Calculated properties

We ran SevenNet-0 (machine-learned potential) on C2SiZr in P3m1 (remark: without LO-TO splitting) and found that its highest Γ-point phonon frequency is 824 1/cm.